| Crystal | Space group | System | Theory | Remark | Result |
|---|---|---|---|---|---|
| clean tungsten (110) surface | - | inhibitor layer of bis(dimethylamino)dimethylsilane (bound by SiMe2(NMe2)2 → SiC4H12N* + C2H6N*), in-plane cell area 1.48 nm² | rev-vdW-DF2//r2SCAN+rVV10 | r2SCAN+rVV10 missed its lab check on layers' densities and losses | saturation density of molecules, until sites are exhausted or further molecules bind over 1.4 eV more weakly than the first 1.3 molecules per nm² |
| aqueous conversion of [Hf(C2O4)(H2O)6]²⁺ (square antiprismatic, singlet, ligand bound by 2 carboxyl O) to [Hf(C2O4)(H2O)5]²⁺ (capped trigonal prismatic, singlet, ligand bound by 2 carboxyl O) | - | balanced by liquid water; ligand, in any protonation state: oxalate | r2SCAN-D4/SMD//B3LYP-D4 with no outer waters | not checked against measurements | standard Gibbs energy change (ΔG°, 25 °C) 12.5 kJ mol⁻¹ |
| InGaZnO4 (amorphous) | - | Ga atom (neighbours O at 1.85, 1.85 and 1.86 Å; H at 1.61 Å; nearest metal Zn at 2.81 Å; 1.61 Å from the defect) at an O vacancy holding one H (charge +1; as H on metal; the missing O was bonded to 2 Ga and 2 Zn; nearest metals Zn at 1.7 Å, Ga at 1.7 Å, Ga at 2.3 Å, Zn at 2.6 Å and Zn at 3.6 Å) | HSE06 on r2SCAN geometries | such values missed their lab check; a learned potential made the glass | C_Q(⁷¹Ga) -11.4 MHz; EFG tensor asymmetry 0.83 |
| ligand exchange reaction [Zn(NH2OH)(H2O)5]²⁺ + NH2OH → [Zn(NH2OH)2(H2O)4]²⁺ + H2O in water | - | ligand, in any protonation state: hydroxylamine | ωB97M-V/SMD//B3LYP-D4 with 12 explicit outer waters | this method missed its lab check; the method's mean absolute error on like measurements is 1.8 log units | log K for binding at 25 °C 3.8; ΔG° of reaction at 25 °C -21.8 kJ mol⁻¹ |
| gas-phase dissociative ionization e⁻ + GeMe2Cl → GeMeCl⁺ + CH3 + 2 e⁻ | - | - | ωB97M-V//ωB97X-D3(BJ) | not checked against measurements | thermochemical onset at 0 K 10.44 eV |
| clean ruthenium (0001) surface | - | reaction Mo(C6H6)2 → C12H11Mo* + H* (by C-H scission), in-plane cell area 1.01 nm² | rev-vdW-DF2//r2SCAN+rVV10 | r2SCAN+rVV10 missed its lab check on barriers; a structure isn't fully relaxed; crowded by its periodic images | energy of the transition state with respect to the separated reactants -2.83 eV |
| a-Al2O3 slab with 7.2 surface OH per nm² | - | reaction O-H* + GaMe3 → O-GaMe2* + CH4 (GaMe3 = trimethylgallium) at a full inhibitor layer of (dimethylamino)trimethylsilane (bound by SiMe3(NMe2) + H* → SiC3H9* + C2H7N; 2.7 per nm²), in-plane cell area 1.11 nm² | HSE06-D3(BJ)//r2SCAN+rVV10 | not checked against measurements; one patch of a glass that a learned potential made; the slab has a lower form | energy of the transition state with respect to the separated reactants 0.39 eV; ETS − EIS, with the adsorbed state as initial state (IS) 1.06 eV; ΔE‡ shift of the TS level by the inhibitor (inhibited − uninhibited, best site on each) 1.18 eV; energy change of reaction from isolated reactants to adsorbed products -1.46 eV; E(separated products) − E(separated reactants) -1.30 eV |
| O + Zr system (two neutral atoms in free space) | - | lowest state found, head-on (180° c.m. scattering), c.m. energies | scalar-relativistic LDA | not checked against measurements | minimum interatomic separation R_min in a collision at 1 eV 1.250 angstrom; minimum interatomic separation R_min in a collision at 3 eV 1.222 angstrom; minimum interatomic separation R_min in a collision at 10 eV 1.146 angstrom; minimum interatomic separation R_min in a collision at 30 eV 1.017 angstrom; minimum interatomic separation R_min in a collision at 100 eV 0.829 angstrom; minimum interatomic separation R_min in a collision at 300 eV 0.641 angstrom |
| amorphous SiO2 with 4.1 OH per nm² | - | C atom (in C2H8NOSi; bonded to 3 H and N; one of 2 alike) of the adsorbed product of the step O-SiH(NMe2)2* + H2O → O-SiH(NMe2)(OH)* + HNMe2 (earlier: SiH(NMe2)3 binds at O-H and loses NMe2 as HNMe2), coverage 0.69 per nm² | PBEsol ΔSCF on r2SCAN+rVV10 geometries | its lab check passed, but had no case like this; one small patch, and a learned potential made the glass; the surface is metastable, as it has a lower form; the product may have lower forms | C 1s core-level binding energy (CLBE, from the surface's pre-adsorption vacuum level, aligned to one measured peak) 291.26 eV |
| N on Si's site near the interface of HfO2/SiO2 on Si0.75Ge0.25(001) strained to Si | - | 2.7 Å into the Si0.75Ge0.25 from interface 1, its upper (001) face against SiO2 | HISS | one site in one model; shallow levels aren't counted | preferred charge state in the p-type limit (Fermi level at the Si0.75Ge0.25 VBM) 0.00 e; q (EF at Si0.75Ge0.25 CBM) -1 e |
| the gas-phase dissociative ionization e⁻ + AlMe2(O2CH) → AlMe(O2CH) + CH3⁺ + 2 e⁻ | - | - | CCSD(T)//ωB97X-D3(BJ) | not checked against measurements | thermochemical onset at 0 K 13.51 eV |
| an isolated pair of neutral Te and Pb atoms | - | lowest electronic state found, relative to the separate atoms | scalar-relativistic MP2 | not checked against measurements | interatomic potential energy U(r) at r = 0.9 Å 592.5 eV; interatomic potential energy U(r) at r = 1 Å 375.1 eV; interatomic potential energy U(r) at r = 1.1 Å 239.1 eV |
| rutile SnO2 | #136 | point defect Pt_i | HSE06 | a further charge may be stable; a lower state may be missing; this method missed its lab check | highest thermodynamically stable charge state 4 e; lowest stable defect charge state 0.00 e |
| diffusion of the Co vacancy along the coincidence interface of Si-terminated CoSi2(111) with β-Si3N4(0001) | - | 4:1 surface unit cells, twist angle 0°, in-plane strain in Si3N4 of -1.2% and -1.2% | r2SCAN | this method missed its lab check; an idealized interface | Em along [-101] 3.19 eV; Em along [1-21] 3.19 eV; minimum migration barrier over directions, relative to the bulk value 0.56 eV; migration barrier in the easiest direction minus the bulk's, plus the segregation energy -0.29 eV |
| gas-phase reaction SiH3(NHEt) → SiH2 + EtNH2 | - | - | ωB97M-V//PBE0-D3(BJ) | not checked against measurements | single-step enthalpy barrier at 298 K 287.2 kJ mol⁻¹; Gibbs activation energy of the one-step reaction at 298 K and 1 bar 289 kJ mol⁻¹; Gibbs activation energy of the one-step reaction at 500 K and 1 bar 290 kJ mol⁻¹; Gibbs activation energy of the one-step reaction at 700 K and 1 bar 290 kJ mol⁻¹ |
| MgO | - | point defect P_Mg, defect charge +3, concentration 1e20 cm⁻³, carrier-phonon scattering not included | r2SCAN + T-matrix and Boltzmann transport | this method missed its lab check on dopants that give free carriers; the defect's scattering is probably a little low | lattice thermal conductivity κL at 200 K 64.3 W/mK; lattice thermal conductivity κL at 400 K 31.8 W/mK; lattice thermal conductivity κL at 600 K 21.0 W/mK |
| β-Si3N4 | - | O_N-O_i pair, q = -3, 3-fold coordinated N site, host N–Si bond lengths 1.73–1.74 Å | r2SCAN | such values missed their lab check | ΔEB(N 1s) w.r.t. perfect bulk (initial-state approx., 1 atom, 3.1 Å from defect center) -1.26 eV; N 1s binding energy shift from the defect-free crystal in the initial-state approximation, for one atom 3.4 Å from the defect centre (lower value of 2 site types at this distance) -1.90 eV; initial-state N 1s core-level binding energy shift relative to the pristine crystal for an atom 3.4 Å from the defect center (higher value of 2 inequivalent site types at that distance) -1.52 eV |
| Si-doped monoclinic HfO2 (P21/c) with 9.38% of cation sites substituted | - | σ = 0, single SQS configuration, Hf29Si3O64 | r2SCAN+rVV10 | the monoclinic phase is strongly distorted | monoclinic cell angle 98.0 deg; cell volume normalised by the number of cation sites 33.71 Å³ |
| Ta at the bcc Mo Σ19 (116)[1-10] symmetric tilt boundary | - | most energetically favourable site, 1 impurity atom per 0.61 nm² | r2SCAN | - | solute-to-nearest-Mo distance for the Ta solute 2.65 angstrom; Bader charge of the Ta solute 0.76 e; Voronoi polyhedral volume of the Ta solute atom 20.1 Å³ |
| gas-phase ion-pair formation e⁻ + MoCp(CO)3 → Mo(CO)3⁺ + Cp⁻ + e⁻ | - | - | r2SCAN-D4//ωB97X-D3(BJ) | not checked against measurements | thermochemical onset at 0 K 10.21 eV |
| one Cr atom on free-standing monolayer 1T-HfSe2 with one Se vacancy in the upper face | - | at the transition state for passing through | r2SCAN+rVV10 | - | deformation energy of the sheet 0.35 eV |
| gaseous WOCl4(PMe3)⁻ | - | doublet, anion of: tetrachlorooxo(trimethylphosphine)tungsten | ωB97X-D3(BJ) | - | charge on the W atom from Hirshfeld population analysis (HPA) 0.41 e; charge on the O atom from Hirshfeld population analysis (HPA) -0.32 e; lowest Cl Hirshfeld atomic charge -0.34 e; most positive Cl net atomic charge by Hirshfeld partitioning -0.29 e; Hirshfeld charge on the trimethylphosphine ligand 0.15 e; Hirshfeld spin population on the W atom 0.78 |
| wurtzite-structure ZnO with 25% of its cation sites occupied by Be | - | (0001) growth plane, +1% biaxial strain, disorder represented by a single quasi-random Zn36Be12O48 supercell | r2SCAN+rVV10 | - | mean Born effective charge of Zn, ⊥ c 2.05 e; mean c-axis Born effective charge of Zn 2.11 e; mean Born effective charge of Be, ⊥ c 1.95 e; mean c-axis Born effective charge of Be 1.95 e; mean Born effective charge of O, ⊥ c -2.02 e; mean c-axis Born effective charge of O -2.07 e |
| gaseous MnI(CO)⁻ | - | quartet, anion of: carbonyliodomanganese | ωB97X-D3(BJ) | - | ZPE correction 0.213 eV; smallest harmonic wavenumber 60 cm⁻¹; highest harmonic vibrational frequency 1811 cm⁻¹ |